Computed values

* GeSSe (Cc): PET-OMAD-S (machine-learned potential) bulk elastic modulus 19 GPa